First-principles data

a polar orthorhombic HfO2(111) thin film (space group Pca2_1) with iridium (111) top and bottom electrodes shorted together (6 cation layers thick, fcc Ir strained to match the film, abrupt interfaces, single domain, polarization referenced to cubic fluorite) was studied in TASK on r2SCAN+rVV10 geometries (remark: not checked against measurements), where its out-of-plane electric field in the film (negative when opposite to the polarization) equals 1.0 MV/cm.

An H atom (neighbours Zn at 1.65 Å (which has 3 O), Ga at 1.96 Å (3 O); nearest O at 2.52 and 2.55 Å) at an O vacancy holding one H (charge -1; as H on metal; the missing O was bonded to 2 Ga and 1 Zn; nearest metals Ga at 1.4 Å, Ga at 1.4 Å, Zn at 1.9 Å, Ga at 3.8 Å and In at 3.8 Å) in underdense amorphous InGaZnO4 of density 5.24 g/cm³ was studied in DFT (r2SCAN) (remark: such values missed their lab check, which had only other elements; a learned potential made the glass; metals trap two of the electrons, and in HSE06 such forms are almost never as stable as charge +1), where its ²H quadrupole coupling constant C_Q equals 0.041 MHz and its asymmetry parameter of the nuclear quadrupole interaction equals 0.57.

The V_{O}–V_{O} complex in orthorhombic hafnium oxide in Pca21 (energetically preferred configuration in each charge state) was studied in hybrid DFT (HSE06) (remark: the supercell may bias an open shell's anisotropy; its two charges lie on unlike sites or axes; not checked against measurements), where its CTL (+1/0) referenced to the valence band edge, cell volume changed hydrostatically by -1.5% equals 3.904 eV, its CTL (+1/0) referenced to the valence band edge, cell volume changed hydrostatically by +1.5% equals 3.967 eV, its CTL (+1/0) referenced to the valence band edge, -2% in-plane biaxial strain on (001) equals 3.930 eV, its CTL (+1/0) referenced to the valence band edge, +2% in-plane biaxial strain on (001) equals 3.930 eV, its ε(+1/0) − E_VBM under [100] uniaxial stress at -1% strain equals 3.936 eV and its ε(+1/0) − E_VBM under [100] uniaxial stress at +1% strain equals 3.933 eV.

Within rev-vdW-DF2//r2SCAN+rVV10, the reaction [C5H4N]* + Mo(PhEt)2 → [C5H4N]Mo(PhEt)* + PhEt (Mo(PhEt)2 = bis(ethylbenzene)molybdenum) at a full inhibitor layer of pyridine (bound by pyridine → C5H4N* + ½ H2; 4.6 per nm²) on clean Mo(110) surface (surface cell area 1.54 nm²) (remark: not checked against measurements; a structure isn't fully relaxed) is found to have a reaction energy from the separated reactants to the separated products of 1.33 eV.